1. α-AlF3(01-12) with one added AlF3 unit, ligand transfer F* + TiCl4 → Cl* + TiFCl3, which hands Cl to the added Al atom (originally bonded to 5 F; already with 2 Cl in place of as many F), 1.92 nm² cell: r2SCAN+rVV10 (remark: other bonds change too) difference in zero-point energy between the transition state and the adsorbed state (TS minus adsorbed) -0.01 eV, change in zero-point energy from the separated reactants to the transition state 0.03 eV
2. Ga3AlP4 (P-43m), Sc on Ga's site, an ordered alloy: HSE06 single stable charge state of the dopant 0.00 e
3. initially bare Si(111), with adatoms and rest atoms (2×2), after adsorbing 19.5 F per nm², removal of one surface atom as SiF3(g), 1.53 nm² cell: RPBE//r2SCAN+rVV10 (remark: not checked against measurements; a rebuilt layer, which a real surface needn't reach; an upper bound) energy required for removal at the least strongly held site found, any ligands being taken from the surface 2.04 eV
4. indium zinc oxide (amorphous, 2 In per 1 Zn), Zn atom (bonded to 4 O; 3.90 Å from the defect) at two interstitial H from a split H2 (charge 0; as one H on metal and a hydroxyl; the metals nearest to either H are Zn at 1.8 Å, In at 2.0 Å, Zn at 2.5 Å, In at 2.6 Å and In at 2.6 Å): r2SCAN (remark: such values missed their lab check; a learned potential made the glass) C_Q (e²qQ/h) of ⁶⁷Zn -18.4 MHz, quadrupolar asymmetry parameter ηQ 0.64